DFT results

H_i near the a-Al2O3/bixbyite In2O3(001) interface, 2.6 Å into the bixbyite In2O3 from interface 2, bonded to 1 O at charge +1, bonded to 1 Al + 1 In at charge -1 | r2SCAN meta-GGA (remark: one site in one model; one charge is only metastable; not converged with the cell's size; its depth differs with its charge; the same calculation in HSE06 missed its lab check) | transition level above valence band of bixbyite In2O3 (+1/-1) 2.63 eV